CdHg2Se4Te2Zn3 in Cm was studied in GGA-PBEsol, where its formation enthalpy equals -0.39 eV per atom.

Within HSE, CaF6Mn in R-3 (remark: doubtful: two programs disagree under PBEsol) is found to have a volume per atom of 15.7 Å3/atom.

Within r²SCAN, Ga4O7Sr in C2/c (remark: without LO-TO splitting) is found to have a highest-frequency Γ mode without LO–TO splitting of 829 1/cm.

Within r2SCAN+rVV10, As4CoRh3 in Pm is found to have a formation enthalpy of -0.44 eV per atom.

Ni6SbSi in P4/mmm was studied in optB86b-vdW, where its volume per atom equals 11.7 Å3/atom.

BiCo4In4Sb3 in P-43m (+2% uniaxial deformation along [110], cell otherwise fixed) was studied in r²SCAN, where its near-Fermi-level density of states (DOS, window half-width ≈ 0.4 eV) equals 0.769 states/eV per atom, its strain energy equals 3.584 meV per atom and its uniaxial tensile stress (negative in compression) equals 2.820 GPa.

AgO2Y in P63/mmc (external pressure of 4 GPa) was studied in HSE, where its calculated E_gap equals 3.95 eV.

Within HSE, ordered Cd0.25Zn0.75S0.75Te0.25 in P3m1 (ε_[1-100] = -0.75%, uniaxial) is found to have a calculated E_g (direct) of 1.074 eV, a strain energy of 0.291 meV per atom and a uniaxial tensile stress (negative in compression) of -0.528 GPa.